When Sr3GaN3 (P63/m) is calculated with DD-RSH-CAM with spin-orbit coupling, the calculated E_g^dir − E_g (DD-RSH-CAM) is 0.10 eV.